Simulation summary

## AgAl₂O₄ (P2₁/m)
DFT (r2SCAN) results
total magnetic moment per atom: 0.0 μ_B/atom